Simulation summary

At the DFT (PBEsol) level, zinc thallium gallium oxide (ZnTlGaO4) (space group R3m, rhombohedral) shows a calculated electronic band gap of 0.39 eV.

According to DFT (PBE), Co3Fe (space group Pm-3m) has a calculated electronic band gap of 0.00 eV.

According to PBE0@PBE, LiOH (lithium hydroxide) (space group P4/nmm, tetragonal) (uniaxial [110] strain of -0.8%) has a calculated electronic band gap of 6.94 eV.

At the DFT (LDA) level, Cs2Pt3S2Se2 (space group Fmm2) (-1.5% uniaxial strain along [100]) shows a calculated electronic band gap of 1.37 eV.